Calculated properties

r2SCAN+U run on Bi2V3(PO4)6 (P1) finished: shear modulus = 34.9 GPa, Young's modulus = 89.5 GPa, Poisson ratio = 0.28, density = 4.14 g/cm³, hydrostatic bulk modulus = 67.7 GPa, universal anisotropy index = 0.68
r2SCAN+rVV10 run on Cl6MgNaSn (#163) finished: nearest neighbours (Mg–Cl) = 2.50 Å, nearest neighbours (Sn–Cl) = 2.62 Å, nearest neighbours (Na–Cl) = 2.80 Å
r²SCAN run on MgMoRu2 (#123) (remark: metallic, and in good metals electrons carry most of the heat) finished: electronic thermal conductivity by Wiedemann Franz at 300 K = 29 W/(m K), bulk over shear modulus = 1.97, longitudinal sound speed = 5.83 km/s, transverse sound speed = 3.21 km/s, mean sound speed = 3.58 km/s, Debye temperature = 433 K, minimum lattice thermal conductivity = 1.1 W/(m K)
r²SCAN run on As2Co2Y (#129) finished: volume = 15 Å³/atom
r²SCAN run on ordered Cu3Ge0.75Si0.25 (#123) finished: mean Bader basin volume (Cu) = 11.4 Å³, mean Bader basin volume (Ge) = 14.9 Å³, mean Bader basin volume (Si) = 13.4 Å³
r2SCAN+SOC run on CuFeNiRh (#216) finished: orbital moments (spins along a, Fe) = 0.048 μB, orbital moments (spins along a, Ni) = 0.038 μB, orbital moments (spins along a, Rh) = 0.021 μB
r2SCAN+rVV10 run on Au2BaBi2Sr (#164) finished: colour CIELAB (L*) = 79, colour CIELAB (a*) = -6, colour CIELAB (b*) = 4, colour CIELAB (C*) = 7
r2SCAN+U+rVV10 run on GeI6MnRb2 (#1) finished: electrons per atom (filled shells, Ge 4p) = 1.9, electrons per atom (filled shells, I 5p) = 5.5, band centre from the valence band top (filled shells, I 5p) = -1.55 eV